According to r²SCAN on r²SCAN+rVV10 geometries, a C atom (bonded to N and 3 C) of gaseous (tert-butylimido)tris(ethylmethylamido)tantalum (Ta(NtBu)(NEtMe)3) (free gas-phase molecule) has a Bader charge of C (ground state) of 0.49 e and a Bader charge of C (with the core hole, counting its charge) of -0.64 e. According to PBEsol at r²SCAN's lattice, N on O's site next to a vacancy of O in Si2N2O (Cmc21) (charge -1, Cs symmetry) (remark: the structure may be metastable in r2SCAN) has a mean distance from N to 2 Si neighbours (for the defect's N) of 1.633 Å. At the DD-RSH-CAM level, Rh on the Ti site in tetragonal TiBaO3 (P4mm) (remark: the perfect host is probably unstable at 0 K; less sure for a partly filled d or f shell; the carriers may be the host's own; a charge may not be stable) shows a transition level above valence band (+3/+1) of 0.86 eV and a transition level below conduction band (+3/+1) of 3.49 eV. According to transition-state theory on rev-vdW-DF2//r²SCAN+rVV10, the reaction MoO2Cl2 → MoO2Cl* + Cl* at a full inhibitor layer of pyrrole (bound by pyrrole → C4H4N* + ½ H2; 4.6 per nm²) on clean Mo(110) surface (A = 1.54 nm², P = 10 Pa) (remark: not checked against measurements; from a constrained structure, not a true saddle; other bonds change too; the adsorbed precursor is ionized, so this holds only at about one per cell; the inhibitors move aside, over an unknown barrier; the product can fall back, so it assumes a further step that takes 1 s; the top may be a constrained point on the way into the layer; with estimated vibrations) has a log10 of the net rate per site in s⁻¹, ignoring competing reactions (250 °C) of -3.9, a log10 of the net rate per site in s⁻¹, ignoring competing reactions (400 °C) of -6.2 and a log10 of the net rate per site in s⁻¹, ignoring competing reactions (550 °C) of -7.6. According to r²SCAN, a H interstitial in cuprite (Cu2O) (q = +1) has a Bader charge of O (one atom 3.1 Å from the defect's centre) of -1.10 e, a Bader charge of Cu (one atom 3.1 Å from the defect's centre) of 0.56 e, a Bader charge of Cu (mean over 2 atoms 3.2 Å from the defect's centre) of 0.55 e, a Bader charge of Cu (mean over 2 atoms 3.5 Å from the defect's centre) of 0.56 e, a Bader charge of Cu (one atom 3.9 Å from the defect's centre) of 0.55 e and a Bader charge of Cu (one atom 4.9 Å from the defect's centre) of 0.55 e. According to scalar-relativistic MP2, a free pair of neutral oxygen and copper atoms (lowest electronic state found, classical scattering, repulsive part of the potential, vs. center-of-mass energy) (remark: not checked against measurements) has a momentum-transfer cross section (at 100 eV) of 2.14 Å², a momentum-transfer cross section (at 300 eV) of 1.22 Å², a momentum-transfer cross section (at 1000 eV) of 0.605 Å² and a momentum-transfer cross section (at 3000 eV) of 0.271 Å². According to RPBE, Cu self-diffusion along the Σ27 (115)[1-10] symmetric tilt grain boundary in fcc Cu (remark: the same calculation in r2SCAN missed its lab check) has a migration barrier of the Cu vacancy (along [1-10]) of 0.30 eV, a migration barrier of the Cu vacancy (along [55-2]) of 0.57 eV and a migration barrier of the Cu self-interstitial (along [1-10]) of 0.29 eV. According to HSE06, a Na interstitial in ordered Hf0.5Zr0.5O2 (Pc) (ordered phase of the alloy, lowest-energy point on the hopping path) (remark: a rival form or path lies close; not checked against measurements) has a relaxation volume (charge +1, Fermi level at the valence band top) of 12.0 Å³ and a relaxation volume (charge +1, Fermi level at the conduction band bottom) of 13.8 Å³. According to r²SCAN, H interstitial in amorphous In-Zn-O (In:Zn = 1:1) (charge state 0, H–Zn bonds 1.63 and 1.87 Å, H–In bond 2.42 Å, shortest H–O distance 2.20 Å) (remark: a learned potential made the glass) has a Bader charge of H of -0.28 e. At the DLPNO-CCSD(T)/CBS//B3LYP-D4 plus ωB97M-V/SMD solvation level, the aqueous oxidation of the Si-H bond of Si(NH2)3-H (a cluster model of hydrogen-rich nitride or polysilazane) by HO2⁻ (with 3 extra water molecules treated explicitly, 1 mol L⁻¹ etchant, oxidation via a multistep mechanism) (remark: this method missed its lab check) shows a Gibbs energy barrier at 25 °C (largest rise from the reactants or any minimum reached first) of 50.0 kJ/mol and a log10 of the Eyring rate per bond in s⁻¹ (25 °C, 1 mol/L of etchant) of 4.0. According to r²SCAN+rVV10, the reaction N-H* + MgCp2 → N-Mg(C5H5)* + CpH (first ligand exchange) on NH2- and H-covered AlN(10-10), each outermost Al bearing one NH2 and each outermost N one H (lateral cell area of 0.93 nm²) has a zero-point correction to the activation barrier (from the adsorbed state) of -0.11 eV, a zero-point correction to the transition-state energy (relative to the separated reactants) of -0.08 eV, a zero-point correction to the adsorption energy before reaction of 0.04 eV and a zero-point correction to the reaction energy (from the separated reactants to the separated products) of -0.03 eV. At the PBE0-D3(BJ)//ωB97X-D3(BJ) level, the gas-phase dissociative ionization e⁻ + SnMe(OMe)3 → SnMe(OMe)2 + OCH3⁺ (rearranged) + 2 e⁻ (remark: not checked against measurements) shows a thermochemical threshold energy at 0 K of 10.42 eV. According to HSE06-D3(BJ)//r²SCAN+rVV10, the reaction Cu* + Cl* + HI(g) → CuI* + HCl(g) at a top Cu atom (originally bonded to 4 Cl) on (001)-oriented CuCl2 surface (A = 1.67 nm² per surface cell) (remark: not checked against measurements; a lower magnetic state may exist; its electronic state is in doubt) has a reaction energy of the ligand's uptake of -0.30 eV. According to r²SCAN+rVV10 on rescaled r²SCAN geometries, a H interstitial in W (Im-3m) (most favorable position, H 4-fold coordinated by W, with respect to H in gaseous H2) has a solution energy (without zero-point energy) of 0.92 eV and a solution energy (with zero-point energy from r2SCAN) of 1.05 eV. At the HSE06 on r²SCAN+rVV10 geometries level, monoclinic (P21/c) HfO2 (stress-free) (remark: not checked against measurements) shows a highest filled level relative to the polar Pca21 phase's (aligned at the anions) of 0.05 eV and a lowest empty level relative to the polar Pca21 phase's (aligned at the anions) of -0.39 eV. According to r²SCAN, wurtzite AlN with Lu on 8.33% of the cation sites ((0001) film at +2% biaxial strain, one quasi-random Al44Lu4N48 cell) (remark: the same calculation in r2SCAN+rVV10 missed its lab check) has an electromechanical coupling kt² of 14.3 %. According to rev-vdW-DF2, SiClCH3 adsorbed on Si-terminated PtSi(011) (axes b < a < c) (remark: this method missed its lab check) has a formation energy (against CH4(g), SiH4(g), HCl(g) and H2(g)) of -1.31 eV. According to r²SCAN, a Zn atom (bonded to 4 O; 3.38 Å from the defect) at an O vacancy holding two H (charge 0; as two H on metals; the missing O was bonded to 3 In and 1 Zn; nearest metals In at 2.1 Å, In at 2.3 Å, Zn at 2.3 Å, In at 2.4 Å and Zn at 2.9 Å) in InGaZnO4 in the amorphous state (remark: not checked against measurements; a learned potential made the glass; includes a lasting rearrangement of the glass; with the core hole its sign may differ) has an initial-state Zn 1s binding-energy shift (relative to its element's mean in the defect-free film) of -0.54 eV and an initial-state Zn 1s binding-energy shift (relative to the same atom without the defect) of -0.03 eV. According to optB88-vdW//rev-vdW-DF2, the surface reaction C2H2(ads) + O(ads) → CHC(ads) + OH(ads) on Pt(111) (remark: the same calculation in rev-vdW-DF2 missed its lab check) has an activation barrier from the separately adsorbed reactants of 1.48 eV. At the r²SCAN+rVV10 level, wurtzite AlN:La with 8.33% cation substitution and La columns running along the c axis (unstrained Al44La4N48 supercell) (remark: this method missed its lab check) shows an optical permittivity perpendicular to c of 4.68 and an optical permittivity along c of 4.74. At the HISS level, an O vacancy with added 2 H near the interface of amorphous HfO2 on amorphous In2O3 (5.4 Å into the amorphous HfO2 from interface 1) (remark: one site in one model; not checked against measurements) shows a binding energy (positive if bound) relative to 2 free H atoms (charge +1 before and after) of 4.14 eV and a binding energy (positive if bound) relative to 2 free H atoms (charge 0 before and after) of 5.74 eV. At the DLPNO-CCSD(T)/CBS//B3LYP-D4 plus ωB97M-V/SMD solvation level, the transformation of Si(OH)3(OAl(OH)2(H2O)) into Si(OH)4 and AlBr(OH)2(H2O) by reaction with HBr under aqueous conditions (undissociated species, c = 1 mol/L, pure H2O as implicit solvent only) (remark: checked against only a few measurements) shows a Gibbs energy of reaction at 25 °C of -19.5 kJ/mol. According to ωB97M-V//ωB97X-D3(BJ), the gas-phase dissociation GaMe2(OSiMe3) → GaMe2 + OSiMe3 (remark: not checked against measurements) has a bond dissociation energy at 0 K of 4.83 eV. According to scalar-relativistic MP2, a free pair of neutral helium and ruthenium atoms (lowest potential curve found, separated-atom asymptote set to zero) (remark: not checked against measurements) has an interaction energy (0.8 Å apart) of 40.34 eV, an interaction energy (0.9 Å apart) of 24.63 eV, an interaction energy (1 Å apart) of 15.06 eV, an interaction energy (1.1 Å apart) of 9.173 eV, an interaction energy (1.2 Å apart) of 5.555 eV and an interaction energy (1.3 Å apart) of 3.417 eV. At the ωB97M-V//ωB97X-D3(BJ) level, gaseous CoOI (name: iodooxocobalt) shows a ground-state spin multiplicity of 5. According to HSE06 on r²SCAN geometries, a Zn atom (bonded to 4 O; 4.00 Å from the defect) (the lower in coupling of 2 such) at an O vacancy holding one H (charge -1; as H on metal; the missing O was bonded to 1 Ga and 3 Zn; nearest metals Zn at 1.4 Å, Zn at 1.9 Å, Zn at 2.0 Å, Ga at 2.3 Å and Zn at 3.3 Å) in amorphous ternary oxide containing gallium and zinc in a mole ratio of 1 to 5 (remark: such values missed their lab check; a learned potential made the glass; it may ionize in a larger cell; metals trap two of the electrons, and in HSE06 such forms are almost never as stable as charge +1) has a quadrupole coupling C_Q of ⁶⁷Zn of -25.7 MHz. According to r²SCAN, a Zn atom (bonded to 4 O; 2.48 Å from the defect) at interstitial H (charge -1; as a hydroxyl; nearest metals Zn at 2.4 Å, Zn at 2.5 Å, In at 2.6 Å, In at 2.8 Å and In at 3.0 Å) in amorphous In-Ga-Zn oxide (In:Ga:Zn = 2:1:1) (remark: not checked against measurements; a learned potential made the glass; metals trap two of the electrons, and in HSE06 such forms are almost never as stable as charge +1; without the cell's charged background, about 0.2 eV higher per unit of positive charge; with the core hole its sign may differ) has an initial-state Zn 1s binding-energy shift (relative to its element's mean in the defect-free film) of -0.25 eV and an initial-state Zn 1s binding-energy shift (relative to the same atom without the defect) of 0.01 eV. At the HSE06 level, interstitial Na in α-quartz SiO2 (P3221) (net spin 1 μB at charge 0 and 0 μB at charge -1, in a metastable form at charge -1) (remark: one charge is never the lowest (negative U); such energies were too low in their lab check) shows a vertical photoionization energy (electron release from charge -1) of 4.79 eV and a vertical emission energy if radiative (hole capture at charge -1) of 3.03 eV. At the r²SCAN+rVV10 level, an antiparallel bilayer of GaSe-type AlTe on InSe with its upper layer shifted 5/6 of the cell's long diagonal from AbbA AccA stacking (sites lettered from the bottom, anions in capitals, strained to a common lattice, AbbA BaaB is at 1/3) (remark: not checked against measurements) shows an energy relative to AbbA BaaB stacking of 51.42 meV per unit cell, an interlayer spacing between the facing atomic planes of 3.782 Å and an electrostatic potential step (vacuum above minus below) of 79.5 mV. According to PBEsol on r²SCAN geometries, Mg on Ti's site in TiC (Fm-3m) (rich limits set by the pure elements or spontaneous vacancies, ignoring other compounds) (remark: not checked against measurements) has a solution energy (Ti-rich, Mg from bulk Mg) of 3.65 eV and a solution energy (C-rich, Mg from bulk Mg) of 2.98 eV. At the ωB97M-V/SMD//B3LYP-D4 level, the first transition state in the aqueous oxidation of the Si-Si bond of SiH2(SiH3)-SiH3 (a cluster model of silicon) by HO2⁻ (3 further explicit waters, etchant at 1 mol/L, multistep oxidation; at this point: Si-O forms) shows a Si-Si Wiberg bond order (bond to the leaving group) of 0.99, an intrinsic atomic orbital charge on the central Si of 0.20 e and an intrinsic atomic orbital charge on the leaving Si of 0.44 e. At the r²SCAN + transition-state theory with a kT/h prefactor level, a Si dangling bond (backed by three Si, a centre of the Pb family) near the interface of SiO2 layer on Si(001) (model no. 4) (1.3 Å into the Si from interface 1, total charge 0, reaction: Si• + H2 → Si-H + H) (remark: one path at one site in one model; the released atom ends up bonded, not free; the same calculation in HSE06 missed its lab check) shows a log10 of the zero-point-corrected forward rate per second (at 125 °C) of 7.8, a log10 of the zero-point-corrected forward rate per second (at 400 °C) of 10.1, a log10 of the zero-point-corrected reverse rate per second (at 125 °C) of 9.3 and a log10 of the zero-point-corrected reverse rate per second (at 400 °C) of 11.0.